We ran DFT-r2SCAN on K2GeF6 (P-3m1) and found that its static relative permittivity is 6.
When K2NiF6 (potassium hexafluoronickelate) (Fm-3m) is calculated with r2SCAN+rVV10, the static relative permittivity is 4.